Within HSE06 hybrid DFT, Sr₄Sb₂Se (I4̄2d) (carriers: both) is found to have a complexity factor of the holes in HSE06 of 0.8, an assured complexity factor of the holes in HSE06 of 0.8, a least vertical distance from the holes' band to the next, near its edge, in HSE06 of 0.16 eV and a greater of the two carriers' density-of-states masses in HSE06 of 0.39 mₑ.
CsK₂P (P6₃mc) was studied in HSE06 hybrid DFT, where its complexity factor of the holes in HSE06 equals 2.8, its hole mass in HSE06, in the lightest direction equals 2.10 mₑ, its hole mass in HSE06, in the heaviest direction equals 2.39 mₑ, its least vertical distance from the holes' band to the next, near its edge, in HSE06 equals 0.01 eV, its assured complexity factor of the holes in HSE06 equals 2.3 and its assured density-of-states mass of the holes in HSE06 equals 4.16 mₑ.
Within HSE06 hybrid DFT, ZnAlAsSe (P-3m1) is found to have a complexity factor of the holes in HSE06 of 2.7, a hole mass in HSE06, in the lightest direction of 0.29 mₑ, a least vertical distance from the holes' band to the next, near its edge, in HSE06 of 0.20 eV, an assured complexity factor of the holes in HSE06 of 2.7 and an assured density-of-states mass of the holes in HSE06 of 0.83 mₑ.
Within HSE06 hybrid DFT, KTlF2 (P4/nmm) is found to have a complexity factor of the holes in HSE06 of 12.3, a hole mass in HSE06, in the lightest direction of 0.49 mₑ, a least vertical distance from the holes' band to the next, near its edge, in HSE06 of 0.10 eV, an assured complexity factor of the holes in HSE06 of 12.3 and an assured density-of-states mass of the holes in HSE06 of 3.94 mₑ.
Within HSE06 hybrid DFT, Sr₄As₂O (I4/mmm) is found to have a complexity factor of the holes in HSE06 of 2.1, a hole mass in HSE06, in the lightest direction of 0.66 mₑ, a hole mass in HSE06, in the heaviest direction of 1.47 mₑ, a least vertical distance from the holes' band to the next, near its edge, in HSE06 of 0.00 eV, an assured complexity factor of the holes in HSE06 of 2.1 and an assured density-of-states mass of the holes in HSE06 of 1.31 mₑ.
Within HSE06 hybrid DFT, Tl₂MgF₄ (I4/mmm) is found to have a complexity factor of the holes in HSE06 of 9.8, a hole mass in HSE06, in the lightest direction of 0.93 mₑ, a hole mass in HSE06, in the heaviest direction of 27.59 mₑ, a least vertical distance from the holes' band to the next, near its edge, in HSE06 of 0.04 eV, an assured complexity factor of the holes in HSE06 of 9.8 and an assured density-of-states mass of the holes in HSE06 of 6.29 mₑ.
Within HSE06 hybrid DFT, As2Se3 (C2/m) is found to have a complexity factor of the holes in HSE06 of 7.5, a hole mass in HSE06, in the lightest direction of 0.42 mₑ, a hole mass in HSE06, in the heaviest direction of 1.57 mₑ, a least vertical distance from the holes' band to the next, near its edge, in HSE06 of 0.18 eV, an assured complexity factor of the holes in HSE06 of 2.7 and an assured density-of-states mass of the holes in HSE06 of 0.88 mₑ.
Within HSE06 hybrid DFT, ZrNH (Pnma) is found to have a complexity factor of the holes in HSE06 of 1.5, a hole mass in HSE06, in the lightest direction of 0.14 mₑ, a hole mass in HSE06, in the heaviest direction of 0.91 mₑ, a least vertical distance from the holes' band to the next, near its edge, in HSE06 of 0.61 eV, an assured complexity factor of the holes in HSE06 of 1.5 and an assured density-of-states mass of the holes in HSE06 of 0.41 mₑ.
Within HSE06 hybrid DFT, Y3PN4 (R3m) is found to have a complexity factor of the holes in HSE06 of 3.2, a hole mass in HSE06, in the lightest direction of 1.48 mₑ, a hole mass in HSE06, in the heaviest direction of 4.99 mₑ, a least vertical distance from the holes' band to the next, near its edge, in HSE06 of 2.08 eV, an assured complexity factor of the holes in HSE06 of 3.2 and an assured density-of-states mass of the holes in HSE06 of 6.08 mₑ.
Within HSE06 hybrid DFT, ZrNb2WO4(AsO4)4 (Pm) is found to have a complexity factor of the holes in HSE06 of 1.9, a hole mass in HSE06, in the lightest direction of 0.94 mₑ, a least vertical distance from the holes' band to the next, near its edge, in HSE06 of 0.15 eV, an assured complexity factor of the holes in HSE06 of 1.7 and an assured density-of-states mass of the holes in HSE06 of 3.20 mₑ.
chalcopyrite AgAlSe2 (I-42d) (carriers: both) was studied in HSE06 hybrid DFT, where its complexity factor of the holes in HSE06 equals 1.1, its assured complexity factor of the holes in HSE06 equals 1.1, its least vertical distance from the holes' band to the next, near its edge, in HSE06 equals 0.19 eV and its mean mass of the heavier carrier in HSE06 equals 0.93 mₑ.
Li6Mg2SnS6 (R-3) was studied in HSE06 hybrid DFT, where its complexity factor of the holes in HSE06 equals 6.2, its hole mass in HSE06, in the lightest direction equals 1.34 mₑ, its hole mass in HSE06, in the heaviest direction equals 2.35 mₑ, its least vertical distance from the holes' band to the next, near its edge, in HSE06 equals 1.18 eV, its assured complexity factor of the holes in HSE06 equals 6.2 and its assured density-of-states mass of the holes in HSE06 equals 5.28 mₑ.
Be₂(NH₃)B₂N₂F₄ (P3) was studied in HSE06 hybrid DFT, where its complexity factor of the holes in HSE06 equals 2.1, its hole mass in HSE06, in the lightest direction equals 0.68 mₑ, its least vertical distance from the holes' band to the next, near its edge, in HSE06 equals 1.08 eV, its assured complexity factor of the holes in HSE06 equals 2.1 and its assured density-of-states mass of the holes in HSE06 equals 1.69 mₑ.
Ga2S3 (R-3m) was studied in HSE06 hybrid DFT, where its complexity factor of the holes in HSE06 equals 13.6, its hole mass in HSE06, in the lightest direction equals 0.31 mₑ, its hole mass in HSE06, in the heaviest direction equals 2.86 mₑ, its least vertical distance from the holes' band to the next, near its edge, in HSE06 equals 0.11 eV, its assured complexity factor of the holes in HSE06 equals 10.4 and its assured density-of-states mass of the holes in HSE06 equals 3.25 mₑ.